bismuth manganese telluride Bi2MnTe4 [R-3m] | vdW-DF-cx | isotropic shear modulus 20.7 GPa | isotropic Young's modulus 52.3 GPa | isotropic Poisson's ratio 0.264 | elastic constant C11 69.9 GPa | elastic constant C12 23.0 GPa | elastic constant C13 26.2 GPa
zinc-blende BeS [F-43m] | HSE06 | volume 14 Å³ per atom
copper nitride Cu3N [Pm-3m] | MS2 (remark: the highest polar mode's) | TO phonon at Γ 678 cm⁻¹
AuBe5-type ZrNi5 | rev-vdW-DF2 | spin moment of Zr 0.00 μB | spin moment of Ni 0.00 μB